Simulation summary

1. aqueous [Ba(NH3)(H2O)8]²⁺, capped square antiprismatic, singlet: ωB97M-V/SMD//B3LYP-D4 with no outer waters Wiberg bond order between Ba and coordinated water 0.04